9R-silicon (#166) by r2SCAN meta-GGA => magnetic moment per atom 0.00 μB/atom
YMgInS4 (P4122) by r2SCAN+rVV10 => magnetic moment per atom 0.00 μB/atom
ZnHfN2 (R32) by r2SCAN meta-GGA => magnetic moment per atom 0.00 μB/atom
SrBS2 (C2/m) by r2SCAN meta-GGA => magnetic moment per atom 0.00 μB/atom